First-principles data

compound & space group & case & expt. & method & remark & result \\
\hline
polar orthorhombic (Pca21) ZrO2 with Sn on 6.25% of the cation sites & - & (001) film at 0% biaxial strain, one quasi-random Zr30Sn2O64 cell & - & DFT (PBEsol) & not checked against measurements & unit-cell edge length a 5.263 angstrom; b-axis lattice parameter 5.048 angstrom; lattice parameter c 5.074 angstrom \\
zincblende Al$_{0.67}$Sc$_{0.33}$N containing substitutional Zn (2.08 at.%, cation basis) and O (2.08 at.%, anion basis) & - & fully relaxed Al$_{31}$Sc$_{16}$ZnN$_{47}$O supercell, one special quasi-random structure & - & r2SCAN+rVV10 & not checked against measurements & unit-cell edge length a 4.534 angstrom \\
polar o-Hf$_{0.25}$Zr$_{0.75}$O$_2$ with 12.5% of the cations replaced by La and 3.12% of the O sites left vacant as compensation & - & fully relaxed Zr$_{21}$Hf$_7$La$_4$O$_{62}$ supercell, one special quasi-random structure & - & r2SCAN+rVV10 & not checked against measurements; the polar phase is strongly distorted & unit-cell edge length a 5.266 angstrom; b-axis lattice parameter 5.130 angstrom; lattice parameter c 5.186 angstrom \\
HfO$_2$:(Mg,Nb) in the polar Pca2₁ phase, on 3.12% and 6.25% of cation sites respectively & - & fully relaxed Hf$_{29}$Nb$_2$MgO$_{64}$ supercell, one special quasi-random structure & - & DFT (PBEsol) & not checked against measurements & unit-cell edge length a 5.222 angstrom; b-axis lattice parameter 5.004 angstrom; lattice parameter c 5.033 angstrom \\
vacancy-compensated Ti-doped rocksalt Zn$_{0.67}$Mg$_{0.33}$O (Ti on 4.17% and vacancies on 4.17% of all cation sites) & - & fully relaxed Zn$_{28}$Mg$_{16}$Ti$_2$O$_{48}$ supercell, one special quasi-random structure & - & r2SCAN meta-GGA & not checked against measurements & unit-cell edge length a 4.246 angstrom \\
anatase TiO2 with 1 La for Ti and 1 Sb for Ti in 16 formula units & - & lowest arrangement found, stress-free, space group P1, the ideal anatase cell's axes a ≤ b & - & DFT (PBEsol) & not checked against measurements; functionals give different space groups & unit-cell edge length a 3.781 angstrom; unit cell parameter b 3.809 angstrom; c 9.986 angstrom; formula unit volume V$_{fu}$ 35.95 Å^3; maximum absolute deviation of the lattice angles α, β, γ from 90° 0.4 ° \\
vanadium silicide (VSi$_2$) & P6$_2$22 & C40-structured & a = 4.56, c = 6.36 Å (C40) & r2SCAN meta-GGA & - & lattice parameter along the a axis 4.531 angstrom; c 6.324 angstrom \\
layered hexagonal (held flat) AlN with Mg on 25% of the cation sites and Zr on 25% of the cation sites, with the dopants filling whole columns along c & - & stress-free, Al24Mg12Zr12N48 cell & - & DFT-LDA & not checked against measurements & unit-cell edge length a 3.440 angstrom; lattice parameter c 4.383 angstrom \\
layered hexagonal (held flat) GaN with Cr on 16.7% of the cation sites & - & stress-free, one quasi-random Ga40Cr8N48 cell & - & r2SCAN meta-GGA & not checked against measurements & unit-cell edge length a 3.348 angstrom; lattice parameter c 4.553 angstrom \\
a (110) superlattice of perovskite BaTiO3 and BaSnO3 & - & 1 and 1 cation planes in turn, stress-free, space group P4mm, pseudocubic axes a ≤ b & - & DFT (PBEsol) & not checked against measurements & unit-cell edge length a 4.030 angstrom; unit cell parameter b 4.030 angstrom; c 4.119 angstrom; formula unit volume V$_{fu}$ 66.89 Å^3; average cation–anion–cation bond angle between linked octahedra 176.1 ° \\
(La, Ga) co-substituted perovskite BaTiO$_3$ (4 La on Ba sites and 4 Ga on Ti sites per 8 formula units) & - & Cc (No. 9), one stress-free SQS cell, pseudocubic setting with a ≤ b ≤ c & - & DFT-LDA & not checked against measurements & unit-cell edge length a 3.883 angstrom; unit cell parameter b 3.883 angstrom; c 3.913 angstrom; formula unit volume V$_{fu}$ 59.00 Å^3; average cation–anion–cation bond angle between linked octahedra 169.9 °; maximum absolute deviation of the lattice angles α, β, γ from 90° 0.2 ° \\
perovskite BaTiO3 with 4 Na for Ba and 4 Ta for Ti in 8 formula units & - & one quasi-random cell, stress-free, space group Cc, pseudocubic axes a ≤ b ≤ c & - & DFT-LDA & not checked against measurements & unit-cell edge length a 3.927 angstrom; unit cell parameter b 3.947 angstrom; c 3.947 angstrom; formula unit volume V$_{fu}$ 61.17 Å^3; average cation–anion–cation bond angle between linked octahedra 174.7 °; maximum absolute deviation of the lattice angles α, β, γ from 90° 0.2 ° \\
layered hexagonal GaN co-doped with 4.17 cat% Li and 4.17 cat% Ta, held flat & - & fully relaxed Ga$_{44}$Li$_2$Ta$_2$N$_{48}$ supercell, one special quasi-random structure & - & DFT (PBEsol) & not checked against measurements & unit-cell edge length a 3.318 angstrom; lattice parameter c 4.712 angstrom \\
layered hexagonal ZnO co-doped with 4.17 cat% Na and 4.17 cat% Ga, held flat & - & fully relaxed Zn$_{44}$Na$_2$Ga$_2$O$_{48}$ supercell, one special quasi-random structure & - & DFT (PBEsol) & not checked against measurements & unit-cell edge length a 3.424 angstrom; lattice parameter c 4.470 angstrom \\
anatase TiO2 with 4 V for Ti and 1 Ti vacancy in 12 formula units & - & lowest arrangement found, stress-free, space group P1, the ideal anatase cell's axes a ≤ b & - & r2SCAN+rVV10 & not checked against measurements & unit-cell edge length a 3.754 angstrom; unit cell parameter b 3.776 angstrom; c 9.296 angstrom; formula unit volume V$_{fu}$ 32.94 Å^3; maximum absolute deviation of the lattice angles α, β, γ from 90° 0.5 ° \\
polar o-Hf$_{0.5}$Zr$_{0.5}$O$_2$ with 6.25% of the cations replaced by Ba and 3.12% of the O sites left vacant as compensation & - & (111) film, ε$_{xx}$ = ε$_{yy}$ = 0%, single SQS cell (Hf$_{15}$Zr$_{15}$Ba$_2$O$_{62}$) & - & DFT (PBEsol) & not checked against measurements & unit-cell edge length a 5.286 angstrom; b-axis lattice parameter 5.033 angstrom; lattice parameter c 5.113 angstrom \\
perovskite BaTiO3 with 4 Sr for Ba and 4 Zr for Ti in 8 formula units & - & one quasi-random cell, stress-free, space group P1, pseudocubic axes a ≤ b ≤ c & - & DFT-LDA & not checked against measurements & unit-cell edge length a 3.990 angstrom; unit cell parameter b 4.021 angstrom; c 4.021 angstrom; formula unit volume V$_{fu}$ 64.50 Å^3; average cation–anion–cation bond angle between linked octahedra 166.8 °; maximum absolute deviation of the lattice angles α, β, γ from 90° 0.1 ° \\
layered hexagonal AlN co-doped with 8.33 cat% Mg and 8.33 cat% Hf, held flat & - & epitaxially strained to the (0001) plane of the wurtzite phase at -3% biaxial strain, single Al$_{40}$Mg$_4$Hf$_4$N$_{48}$ SQS & - & r2SCAN meta-GGA & not checked against measurements & unit-cell edge length a 3.080 angstrom; lattice parameter c 4.719 angstrom \\
1 Li_Mg + 1 F_O in 16-formula-unit rock-salt MgO & - & lowest-energy config. found, stress = 0, SG I4mm, pseudocubic a ≤ b ≤ c & - & r2SCAN+rVV10 & not checked against measurements & unit-cell edge length a 4.179 angstrom; unit cell parameter b 4.190 angstrom; c 4.190 angstrom; formula unit volume V$_{fu}$ 18.34 Å^3 \\
Hf$_{0.5}$Zr$_{0.5}$O$_2$:(Ba,Ta) in the polar Pca2₁ phase, on 3.12% and 6.25% of cation sites respectively & - & fully relaxed Zr$_{15}$Hf$_{14}$Ta$_2$BaO$_{64}$ supercell, one special quasi-random structure & - & DFT (PBEsol) & not checked against measurements & unit-cell edge length a 5.260 angstrom; b-axis lattice parameter 5.052 angstrom; lattice parameter c 5.076 angstrom \\
Ge-doped BaZrO$_3$ perovskite (1 Ge replacing Zr per 8 f.u.) & - & fully relaxed, C2/m, pseudocubic setting, a ≤ b ≤ c & - & DFT (PBEsol) & not checked against measurements; its symmetry isn't settled & unit-cell edge length a 4.140 angstrom; unit cell parameter b 4.148 angstrom; c 4.148 angstrom; formula unit volume V$_{fu}$ 71.24 Å^3; average cation–anion–cation bond angle between linked octahedra 173.7 °; maximum absolute deviation of the lattice angles α, β, γ from 90° 0.1 ° \\
Mg+W co-substituted AlN in the zinc blende structure (cation site fractions: Mg 6.25%, W 2.08%) & - & fully relaxed Al$_{44}$Mg$_3$WN$_{48}$ supercell, one special quasi-random structure & - & DFT-LDA & not checked against measurements & unit-cell edge length a 4.370 angstrom \\
(Dy, F) co-doped rutile TiO$_2$ with 1 Dy replacing Ti and 1 F replacing O in 16 formula units & - & lowest-energy configuration found, relaxed to zero stress, space group Cm, parent rutile axes with a ≤ b & - & r2SCAN+rVV10 & not checked against measurements; the rutile cell can't hold a distortion that may lower it & unit-cell edge length a 4.617 angstrom; unit cell parameter b 4.618 angstrom; c 2.998 angstrom; formula unit volume V$_{fu}$ 31.95 Å^3; maximum absolute deviation of the lattice angles α, β, γ from 90° 1.2 ° \\
layered hexagonal AlN co-doped with 25 cat% Ca and 25 cat% Ge, held flat & - & fully relaxed Al$_{24}$Ca$_{12}$Ge$_{12}$N$_{48}$ supercell, one special quasi-random structure & - & r2SCAN meta-GGA & not checked against measurements & unit-cell edge length a 3.476 angstrom; lattice parameter c 4.442 angstrom \\
Al-substituted rutile TiO$_2$ (8-f.u. supercell, 2 Al_Ti, 1 oxygen vacancy) & - & most stable of the arrangements considered, (101) epilayer, 50% of the pseudomorphic strain on RuO$_2$, symmetry P1, ideal rutile lattice directions & - & DFT-LDA & not checked against measurements; the film keeps a shear from its dopants' order & unit-cell edge length a 4.520 angstrom; unit cell parameter b 4.468 angstrom; c 2.931 angstrom \\
perovskite-type PbTiO$_3$ & - & (111)-oriented film under -2% biaxial strain, space group P1, pseudocubic axes with a ≤ b ≤ c & - & DFT (PBEsol) & not checked against measurements; functionals give different space groups & unit-cell edge length a 3.895 angstrom; unit cell parameter b 3.953 angstrom; c 3.971 angstrom; formula unit volume V$_{fu}$ 61.11 Å^3; average cation–anion–cation bond angle between linked octahedra 168.0 °; maximum absolute deviation of the lattice angles α, β, γ from 90° 1.5 ° \\
layered hexagonal GaN co-doped with 4.17 cat% Sr and 4.17 cat% Ti, held flat & - & fully relaxed Ga$_{44}$Sr$_2$Ti$_2$N$_{48}$ supercell, one special quasi-random structure & - & r2SCAN+rVV10 & not checked against measurements & unit-cell edge length a 3.348 angstrom; lattice parameter c 4.698 angstrom \\
molybdenum silicide (Mo$_5$Si$_3$) & I4/mcm & W$_5$Si$_3$ prototype & a = 9.648, c = 4.913 Å (W5Si3 type) & r2SCAN meta-GGA & - & lattice parameter along the a axis 9.641 angstrom; c 4.894 angstrom \\
layered perovskite Sr$_4$Ti$_3$O$_{10}$ (Ruddlesden-Popper type) with Ca occupying 2 of the Sr sites in every 2 formula units & - & lowest arrangement found, stress-free, space group Pc, the ideal Ruddlesden-Popper cell's axes a ≤ b & - & r2SCAN+rVV10 & not checked against measurements; the Ruddlesden-Popper cell can't hold tilts that may lower it & unit-cell edge length a 3.888 angstrom; unit cell parameter b 3.888 angstrom; c 27.651 angstrom; formula unit volume V$_{fu}$ 209.02 Å^3; average cation–anion–cation bond angle between linked octahedra 171.2 °; maximum absolute deviation of the lattice angles α, β, γ from 90° 0.3 ° \\
layered hexagonal ZnO doped with 25 cat% Cd, held flat & - & epitaxially strained to the (0001) plane of the wurtzite phase at -3% biaxial strain, single Zn$_{36}$Cd$_{12}$O$_{48}$ SQS & - & r2SCAN+rVV10 & not checked against measurements & unit-cell edge length a 3.220 angstrom; lattice parameter c 5.647 angstrom \\
layered hexagonal AlN doped with 8.33 cat% Y, held flat & - & epitaxially strained to the (0001) plane of the wurtzite phase at +3% biaxial strain, single Al$_{44}$Y$_4$N$_{48}$ SQS & - & r2SCAN meta-GGA & not checked against measurements & unit-cell edge length a 3.265 angstrom; lattice parameter c 4.369 angstrom \\
layered hexagonal (held flat) AlN with Y on 33.3% of the cation sites & - & clamped to the wurtzite phase's (0001) plane at -1% biaxial strain, one quasi-random Al32Y16N48 cell & - & r2SCAN+rVV10 & not checked against measurements & unit-cell edge length a 3.312 angstrom; lattice parameter c 5.037 angstrom \\